First-principles data

trigonal Ga₂AgAu₂Sc [P3̄m1] by GGA-PBEsol => density of states within about 0.2 eV of the Fermi level 0.475 states/eV per atom, shear modulus (Hill average) 34.07 GPa, Young's modulus (Hill average) 93.02 GPa, elastic constant C11 199.0 GPa, elastic constant C12 116.0 GPa, elastic constant C13 78.55 GPa
tetragonal Ag₄Sc [I4/m], (110) surface, 9.2 Å thick film by HSE03 => work function 4.08 eV
orthorhombic Cu₄Au₅Pd [Cmmm] by SevenNet-0 (machine-learned potential) => formation energy -0.07 eV/atom
rhombohedral In₄PAs₃ [R3̄m], (101̄0) surface, 5.7 Å thick film by r²SCAN => work function 4.66 eV